r2SCAN+rVV10 predicts that C12H20Cl2N2O2Pd (#4) has a hole mass (along a) of 7.3 m_e. r2SCAN+U predicts that Mn2TiO4 (P4322) has a mean Bader basin volume (Mn) of 10.9 Å³, a mean Bader basin volume (Ti) of 6.8 Å³ and a mean Bader basin volume (O) of 13.3 Å³. r2SCAN+rVV10 gives BaCaCdSb2 (Cmc21) a field gradient Vzz (Ba) of 2.87 ×10²¹ V/m², a field gradient's asymmetry (Ba) of 0.73, a quadrupole coupling size (Ba) of 16.4 MHz, a highest NQR line (Ba) of 8.91 MHz, a field gradient Vzz (Ca) of 1.24 ×10²¹ V/m² and a field gradient's asymmetry (Ca) of 0.06. HSE06 hybrid DFT gives Li3CoMnO6 (#5) a calculated least direct gap of 1.80 eV. r2SCAN+rVV10 gives BaSr2LaSe4 (#10) a nearest neighbours (Sr–Se) of 3.07 Å, a nearest neighbours (La–Se) of 3.08 Å and a nearest neighbours (Ba–Se) of 3.20 Å. HSE06 hybrid DFT predicts that FrHgCl2 (#107) has a calculated least direct gap of 0.92 eV, a calculated band gap with spin-orbit coupling of 0.85 eV and a calculated least direct gap with spin-orbit coupling of 0.90 eV. r2SCAN meta-GGA gives Na4LaSc3Se8 (#166) a volume of 24.5 Å³/atom. r2SCAN meta-GGA gives Ba2Cu2PuS5 (#12) a volume of 23.3 Å³/atom.